First-principles data

low-density amorphous InGaZnO$_{4}$ (5.24 g/cm³), In atom (bonded to 5 O; 2.56 Å from the defect) at interstitial H (charge +1; as a hydroxyl; nearest metals In at 2.6 Å, Zn at 2.6 Å, Ga at 2.7 Å, In at 2.8 Å and Zn at 2.8 Å)
functional: HSE06 on r²SCAN geometries
remark: such values missed their lab check, which had only other elements; a learned potential made the glass
¹¹⁵In NMR quadrupolar coupling parameter C_Q: -214 MHz